First-principles data

- InGaZnO4 with an amorphous structure, Zn atom (bonded to 4 O; 2.99 Å from the defect) at an O vacancy (charge 0; the missing O was bonded to 1 In, 1 Ga and 1 Zn; nearest metals In at 1.4 Å, Ga at 1.6 Å, Zn at 2.3 Å, Zn at 2.8 Å and Zn at 3.0 Å): LAK on r2SCAN geometries (remark: such values missed their lab check; a learned potential made the glass) quadrupole coupling C_Q of ⁶⁷Zn 30.4 MHz
- F-terminated m-HfO2(-111) (18.3 F nm⁻²), ligand transfer F* + AlH(CH3)2 → H* + AlF(CH3)2, which hands H to a top Hf atom (originally bonded to 5 F and 3 O), surface area of 1.31 nm² per cell: transition-state theory on r2SCAN+rVV10 (remark: this method missed its lab check on barriers; a lower path may exist; other bonds change too; the products lie above the transition state; the starting site has a lower form; the surface is metastable, as it has a lower form) log10 of the rate constant of crossing the barrier in s⁻¹ (from the adsorbed state, 150 °C) -0.2, log10 of the rate constant of crossing the barrier in s⁻¹ (from the adsorbed state, 250 °C) 2.3, log10 of the rate constant of crossing the barrier in s⁻¹ (from the adsorbed state, 350 °C) 4.0
- Mn substituting for Ni at the Σ3 (112)[1-10] symmetric tilt grain boundary in CsCl-type NiAl, 1.24 solute atoms per nm²: LDA + Landauer transport (remark: the same calculation in r2SCAN missed its lab check on pure metals' clean boundaries; what a magnetic solute adds depends strongly on the functional; may not be converged) specific resistance added to the clean boundary's 0.167 fΩ m², specific resistance 0.440 fΩ m², mean electron reflection probability 31.7 %, Landauer conductance per area 0.7193 ×10¹⁵ S/m²
- amorphous In-Ga-Zn-O (In:Ga:Zn = 10:1:1), O atom (bonded to 4 In; 3.23 Å from the defect) at interstitial H (charge -1; as H on metal; nearest metals In at 1.9 Å, In at 2.2 Å, In at 2.5 Å, In at 3.4 Å and In at 3.6 Å): HSE06 on r2SCAN geometries (remark: such values missed their lab check; a learned potential made the glass; usually not the lowest form at this charge; includes a lasting rearrangement of the glass) quadrupole coupling C_Q of ¹⁷O 1.99 MHz
- Co_3 cluster on the clean GaAs(110) surface, most stable structure found, including reactions with the surface: r2SCAN+rVV10 (remark: an atom lies within the surface; it reacts with the surface, and a lower structure may well be missing; its magnetic state differs between methods) shortest Co-Co distance within the cluster 2.37 Å, shortest distance to a surface Ga atom 2.35 Å, net Bader charge on the cluster 0.64 e, net Hirshfeld spin moment on the cluster 5.0 μB, adhesion energy against the free cluster frozen in this shape (positive if bound) 7.10 eV
- β-Si3N4(0001) with 6.0 NH2 and 6.0 NH per nm², N atom (in C6H18N3Sn; bonded to 2 C and Sn; accepting an H bond from N; one of 3 alike) of the adsorbed product of the step N-H* + Sn(NMe2)4 → N-Sn(NMe2)3* + HNMe2, coverage 0.67 per nm²: r2SCAN ΔSCF on r2SCAN+rVV10 geometries (remark: not checked against measurements; the product may have lower forms) core-level N 1s binding-energy shift (relative to N bonded to 2 C and Sn in gaseous Sn(NMe2)4) -0.98 eV, initial-state part of the N 1s shift (relative to N bonded to 2 C and Sn in gaseous Sn(NMe2)4) -0.15 eV, final-state (screening) part of the N 1s shift (relative to N bonded to 2 C and Sn in gaseous Sn(NMe2)4) -0.83 eV
- CH3N(C)CH2CCH* fragmentation step giving CH3N(C)CH2C* + CH* on an Ni(111) slab: optB88-vdW//rev-vdW-DF2 (remark: not checked against measurements) reaction energy (each species adsorbed separately) 0.41 eV
- interstitial H near the interface of pseudomorphic Ge on Si(001), 2.7 Å into the Si from interface 1, bonded to 1 Ge + 1 Si at charge +1, bonded to 1 Si at charge -1: r2SCAN (remark: one site in one model; its depth differs with its charge; the same calculation in HSE06 missed its lab check) effective correlation energy U (charge 0) -0.39 eV
- CH3C(CH)CH2* on Al/Ir-terminated IrAl(110): r2SCAN+rVV10//rev-vdW-DF2 (remark: the same calculation in rev-vdW-DF2 missed its lab check) formation energy (against CH4(g) and H2(g)) 3.50 eV
- single gas-phase pair of neutral B and Ti atoms, lowest potential curve found, separated-atom asymptote set to zero: scalar-relativistic CCSD(T) (remark: not checked against measurements) interaction energy (0.8 Å apart) 57.60 eV, interaction energy (0.9 Å apart) 33.01 eV, interaction energy (1.1 Å apart) 11.13 eV, interaction energy (1.2 Å apart) 6.244 eV, interaction energy (1.3 Å apart) 3.232 eV, interaction energy (1.4 Å apart) 1.348 eV
- amorphous-phase Ta2O5, reaction Ta-O + H2O → Ta-OH + H-O of one molecule with one Ta-O bond, in the pre-reaction complex at one representative 2.07 Å Ta–O bond, attacked Ta coordinated by 6 O, leaving O by 3 Ta at 106° and 106° to that bond: r2SCAN+rVV10 (remark: a learned potential made the glass; other bonds change too) distance from the attacked Ta to the leaving O 2.11 Å, distance from the attacked Ta to the molecule's O 2.41 Å, distance from the molecule's O to the transferred H 1.04 Å, distance from the leaving O to the transferred H 2.82 Å
- isolated Ti adatom on an unsupported 1T-PtS2 monolayer: HSE06 (remark: the same atoms are lower as another defect; not checked against measurements) binding energy of the free neutral atom to the sheet (positive if bound) 4.21 eV
- 3C-SiC (F-43m, no. 216), Fe_C center, Q = +2 e, N_unpaired = 2, Fe shifted off the lattice site (quasi-interstitial with adjacent vacancy), free-carrier scattering omitted, N_defect = 1 x 10^20 cm^-3: HSE06 (partly with r2SCAN force constants) + T-matrix and Boltzmann transport (remark: the same calculation in r2SCAN missed its lab check on dopants that give free carriers; the defect's scattering is probably a little low; leaves out scattering by the defect's spin or reorientation; from a small supercell, whose images affect the defect strongly) mean phonon-defect scattering rate from the force-constant change alone (2 THz) 0.24 ns⁻¹, mean phonon-defect scattering rate from the force-constant change alone (3 THz) 1.4 ns⁻¹, mean phonon-defect scattering rate from the force-constant change alone (4 THz) 5.8 ns⁻¹, mean phonon-defect scattering rate from the force-constant change alone (6 THz) 110 ns⁻¹, mean phonon-defect scattering rate from the force-constant change alone (8 THz) 180 ns⁻¹, mean phonon-defect scattering rate from the force-constant change alone (12 THz) 120 ns⁻¹
- amorphous Al2O3 with 7.2 OH per nm², reaction O-H* + Ru(dmbd)(CO)3 → O-Ru(CO)3(dmbd·H)* (Ru(dmbd)(CO)3 = tricarbonyl(2,3-dimethylbutadiene)ruthenium), 1.11 nm² cell, gas at 10 Pa: transition-state theory on r2SCAN+rVV10 (remark: this method missed its lab check on sticking probabilities; a lower path may exist; one patch of a glass that a learned potential made; the slab has a lower form; with estimated vibrations) log10 of the prefactor of the reaction from the adsorbed state in s⁻¹ (250 °C) 12.7, log10 of the rate constant of the reaction from the adsorbed state in s⁻¹ (250 °C) 1.1
- Mo-substitutional Te in freestanding ML 2H-MoTe2: dielectric-dependent range-separated hybrid r2SCAN (remark: the defect holds the carrier little better than the perfect sheet does; such values missed their lab check) transition level above valence band (-1/-2) 1.93 eV, transition level below conduction band (-1/-2) -0.03 eV, transition level relative to the vacuum level (-1/-2) -3.47 eV
- initially clean Al(110) after adsorption of 4.4 I atoms per nm², surface area of 0.90 nm² per cell: r2SCAN+rVV10 mean Bader charge before the modification (surface Al bonded to 1 I of the added atoms) -0.07 e, mean Bader charge after the modification (surface Al bonded to 1 I of the added atoms) 0.27 e, mean length of the intact back bonds to Al before the modification (surface Al bonded to 1 I of the added atoms) 2.789 Å, mean length of the intact back bonds to Al after the modification (surface Al bonded to 1 I of the added atoms) 2.794 Å
- single gas-phase pair of neutral Ga and Tc atoms, lowest potential curve found, separated-atom asymptote set to zero: scalar-relativistic r2SCAN (remark: not checked against measurements; r2SCAN's free Tc atom has a configuration that isn't the lowest in CCSD(T)) interaction energy (1 Å apart) 141.3 eV, interaction energy (1.1 Å apart) 90.10 eV, interaction energy (1.2 Å apart) 57.83 eV, interaction energy (1.3 Å apart) 37.19 eV, interaction energy (1.4 Å apart) 23.37 eV, interaction energy (1.5 Å apart) 14.36 eV
- bare C54-phase TiSi2(001), Ta atom (in Cl4Ta; bonded to 4 Cl, and to 2 Si and 2 Ti of the surface) of reacted TaCl5 (split into Cl4Ta (on Si and Ti) and Cl (on Ti)), adsorption density 0.64 nm⁻²: r2SCAN+rVV10 (remark: the thin slab distorts; the surface is metastable, as it has a lower form; other products may be lower) shortest bond length Ta-Cl 2.43 Å, longest bond length Ta-Cl 2.53 Å, shortest bond length Ta-Si (to the surface) 2.50 Å, longest bond length Ta-Si (to the surface) 2.51 Å, bond length Ta-Ti (to the surface) 3.08 Å, height above the adsorbate-free surface's top heavy atom 2.0 Å
- gaseous WO2I2, name: diiododioxotungsten: PBE0-D3(BJ)//ωB97X-D3(BJ) (remark: not checked against measurements) vertical ionization energy 9.94 eV, adiabatic ionization energy 10.04 eV, adiabatic electron affinity 2.43 eV
- alpha-GaN, Ir_Ga center, net charge +2 e: HSE06 (remark: from a small supercell, whose images affect the defect strongly) distance from Ir to N (the 3 nearest N) 1.93 Å, stretching force constant between Ir and N (the 3 nearest N) 13.6 eV/Å², distance from Ir to N (the 4th nearest N) 1.97 Å, stretching force constant between Ir and N (the 4th nearest N) 11.8 eV/Å²
- orthorhombic (Pca2_1) Hf0.5Zr0.5O2(001) ferroelectric capacitor with Mo(110) electrodes at zero bias, 8 cation planes thick, ordered alloy, bcc Mo strained to fit the film, abrupt single-domain model, polarization counted from cubic fluorite, with 1/2 O removed and 1/2 N added for each outermost cation at its top interface: r2SCAN+rVV10 (remark: not checked against measurements) difference between the polarities in the two interfaces' mean electron barrier (polarized up minus down) 0.01 eV, energy difference between the polarities (polarized up minus down) -0.11 J/m², voltage on the top electrode that makes both polarities equally stable (to first order) 0.11 V
- otherwise clean Ge(001)-(2×1) with the first atom dimerised to one Sn atom, reaction Cl* + H* → HCl(g) (recombinative desorption) at neighbouring atoms of two dimers in one row (Ge-Cl and Ge-H), A = 2.56 nm² per surface cell: transition-state theory on rev-vdW-DF2//r2SCAN+rVV10 (remark: r2SCAN+rVV10 missed its lab check on barriers; the products lie above the transition state) log10 of the rate constant of crossing the barrier in s⁻¹ (300 °C) 2.9, log10 of the rate constant of crossing the barrier in s⁻¹ (400 °C) 4.4, log10 of the rate constant of crossing the barrier in s⁻¹ (500 °C) 5.5
- gas-phase negative ion formation via e⁻ + CH2FCF3 → CF3CH2 + F⁻, parent molecule: 1,1,1,2-tetrafluoroethane: B2GP-PLYP-D3(BJ)//ωB97X-D3(BJ) (remark: not checked against measurements) thermochemical threshold energy at 0 K 1.25 eV
- Si(111), with one H on each top Si atom, band of the antisymmetric C-H stretch of CH3 bonded to C (6 modes per cell) at the reacting site after the step Si-H* + Hf(NEtMe)4 → Si-Hf(NEtMe)3* + HNEtMe, 1.2 nm² cell: PBEsol (remark: the product may have lower forms) mean length of the stretching bonds 1.103 Å